Si-terminated C49-TiSi2(021) surface with one Si atom of its top plane replaced by Ta, cell axes ordered a < c < b; rev-vdW-DF2 (remark: this method missed its lab check on pure metals; the real surface would probably be partly covered by its own adatoms; metastable, as the impurity lies lower away from the site); Ta-for-Si substitution energy vs. solid tantalum and silicon: 1.93 eV; segregation energy ΔE_seg referenced to a like site 5.4 Å beneath the surface (negative values favour this site): 0.47 eV
Zr-substituted W(110) (one host atom replaced in the top layer); BEEF-vdW on rescaled rev-vdW-DF2 geometries (remark: the same calculation in rev-vdW-DF2 missed its lab check on pure metals); Zr-for-W substitution energy vs. solid zirconium and tungsten: -1.16 eV; segregation energy ΔE_seg referenced to a like site 4.4 Å beneath the surface (negative values favour this site): -1.15 eV
single Mg_Si defect in the first atomic layer of Co/Si-terminated CoSi2(110); BEEF-vdW on rescaled rev-vdW-DF2 geometries (remark: the same calculation in rev-vdW-DF2 missed its lab check on pure metals); Mg-for-Si substitution energy vs. solid magnesium and silicon: 0.10 eV; segregation energy ΔE_seg referenced to a like site 3.8 Å beneath the surface (negative values favour this site): -1.05 eV
one Ag_Si substitutional defect at 2.7 Å depth under the h-MoSi2(10-11) surface with Si termination; BEEF-vdW on rescaled rev-vdW-DF2 geometries (remark: the same calculation in rev-vdW-DF2 missed its lab check on pure metals); Ag-for-Si substitution energy vs. solid silver and silicon: 2.51 eV; segregation energy ΔE_seg referenced to a like site 4.5 Å beneath the surface (negative values favour this site): -0.23 eV
single H_Mo defect on a site 0.7 Å under the stepped (321) surface of Mo, H against the vacancy wall, formation of the vacancy counted; rev-vdW-DF2 (remark: this method missed its lab check on pure metals; metastable, as the impurity lies lower away from the site); substitution energy of H for Mo, H from gaseous ½ H2, Mo returned to solid Mo: 0.82 eV; segregation energy ΔE_seg referenced to a like site 4.0 Å beneath the surface (negative values favour this site): -1.70 eV
Si/Ti-terminated Ti5Si3(0001) with one Ti atom 5.1 Å below the surface replaced by Ge, Ge displaced from the lattice site after relaxation; RPBE on rescaled rev-vdW-DF2 geometries (remark: the same calculation in rev-vdW-DF2 missed its lab check on pure metals); Ge-for-Ti substitution energy vs. solid germanium and titanium: 2.41 eV
Ti on Ru's site in amorphous Ru46W28N26, mean over sites; r2SCAN meta-GGA (remark: not checked against measurements; a learned potential made the glass; only 2 sites gave a value); ΔE_sub, reference: bulk Ti, bulk Ru: -2.08 eV
single Mg_Rh defect on a site 0.7 Å under the stepped (211) surface of Rh; rev-vdW-DF2 (remark: this method missed its lab check on pure metals); Mg-for-Rh substitution energy vs. solid magnesium and rhodium: -1.61 eV; segregation energy ΔE_seg referenced to a like site 4.5 Å beneath the surface (negative values favour this site): -1.01 eV
Zr in place of one Cu atom 5.4 Å below the Cu(100) surface; r2SCAN+rVV10 on rescaled rev-vdW-DF2 geometries (remark: the same calculation in rev-vdW-DF2 missed its lab check on pure metals); Zr-for-Cu substitution energy vs. solid zirconium and copper: 0.51 eV
Nb on Pd's site in amorphous Pd80Si20, mean over sites; RPBE on r2SCAN geometries (remark: not checked against measurements; a learned potential made the glass); ΔE_sub, reference: bulk Nb, bulk Pd: 0.08 eV
Al/Rh-terminated RhAl(110) with one Rh atom 0.2 Å below the surface replaced by Sc; BEEF-vdW on rescaled rev-vdW-DF2 geometries (remark: the same calculation in rev-vdW-DF2 missed its lab check on pure metals); Sc-for-Rh substitution energy vs. solid scandium and rhodium: 0.94 eV; segregation energy ΔE_seg referenced to a like site 4.3 Å beneath the surface (negative values favour this site): -1.36 eV
single H_Si defect in the first atomic layer of Ni/Si-terminated NiSi(010), b < a < c setting, H off-centre in the vacancy, vacancy formation included; r2SCAN+rVV10 on rescaled rev-vdW-DF2 geometries (remark: the same calculation in rev-vdW-DF2 missed its lab check on pure metals); substitution energy of H for Si, H from gaseous ½ H2, Si returned to solid Si: 0.50 eV; segregation energy ΔE_seg referenced to a like site 5.0 Å beneath the surface (negative values favour this site): -1.01 eV
Be on Ir's site in amorphous Ir45Ta55, mean over sites; r2SCAN meta-GGA (remark: not checked against measurements; a learned potential made the glass; only 2 sites gave a value); ΔE_sub, reference: bulk Be, bulk Ir: 0.79 eV
Ni on Ta's site in amorphous Ni50Ta50, mean over sites; r2SCAN meta-GGA (remark: not checked against measurements; a learned potential made the glass; only 2 sites gave a value); ΔE_sub, reference: bulk Ni, bulk Ta: -0.25 eV
Pt on one N site 4.3 Å below the TiN(100) surface; rev-vdW-DF2 (remark: this method missed its lab check on pure metals); energy to substitute Pt for N, with Pt from Pt(s) and N released as gaseous NH3 minus 3/2 H2: 6.49 eV
Al-terminated NiAl(100) surface with one Al atom at 2.9 Å depth replaced by Ga; rev-vdW-DF2 (remark: this method missed its lab check on pure metals; the clean slab may be magnetic); substitution energy E_sub with GaH3 gas minus 3/2 H2 as the Ga reservoir and solid Al as the Al reservoir: -0.91 eV
single Mg_Ru defect on a site 3.9 Å under the stepped (10-15) surface of Ru; rev-vdW-DF2 (remark: this method missed its lab check on pure metals); Mg-for-Ru substitution energy vs. solid magnesium and ruthenium: 0.48 eV
substitutional B on the W site in amorphous W2C, sample mean, one value per site; r2SCAN meta-GGA (remark: not checked against measurements; a learned potential made the glass); ΔE_sub, reference: bulk B, bulk W: 0.92 eV
substitutional Be on the Ni site in amorphous Ni60Nb40, sample mean, one value per site; RPBE on r2SCAN geometries (remark: not checked against measurements; a learned potential made the glass; only 2 sites gave a value); ΔE_sub, reference: bulk Be, bulk Ni: 0.03 eV
Ag on Ni's site in amorphous Ni55W45, mean over sites; r2SCAN meta-GGA (remark: not checked against measurements; a learned potential made the glass); ΔE_sub, reference: bulk Ag, bulk Ni: 1.86 eV
Si-terminated TaSi2(10-12) surface with one Si atom at 4.2 Å depth replaced by Nb; BEEF-vdW on rescaled rev-vdW-DF2 geometries (remark: the same calculation in rev-vdW-DF2 missed its lab check on pure metals); Nb-for-Si substitution energy vs. solid niobium and silicon: 1.87 eV
substitutional Sn on the Ru site in amorphous Ru70Ta30, sample mean, one value per site; r2SCAN meta-GGA (remark: not checked against measurements; a learned potential made the glass); ΔE_sub, reference: bulk Sn, bulk Ru: 0.48 eV
Sc-terminated ScSi(010) surface with one Sc atom at 2.6 Å depth replaced by Zn, c < a < b setting; rev-vdW-DF2 (remark: this method missed its lab check on pure metals); Zn-for-Sc substitution energy vs. solid zinc and scandium: 2.68 eV; segregation energy ΔE_seg referenced to a like site 4.8 Å beneath the surface (negative values favour this site): 0.01 eV
substitutional K on the W site in amorphous WSi2, sample mean, one value per site; PBEsol on r2SCAN geometries (remark: not checked against measurements; a learned potential made the glass); ΔE_sub, reference: bulk K, bulk W: 3.95 eV